Task: estimate the BLYP result for SrCuTiH6 [F-43m].
Answer: mean density of states in a window of roughly ±0.4 eV centred on EF 0.560 states/eV per atom, spin polarisation of the electronic states near the Fermi level 75.16 % and max. atomic spin moment ms 0.760 μ_B